amorphous Ni50Zr50 with one Zr atom replaced by B, mean over sites by r2SCAN (remark: not checked against measurements; a learned potential made the glass; only 1 site gave a value; sites were chosen for an easy hop of the host's atom) => barrier to hop into a neighbouring Zr vacancy 0.91 eV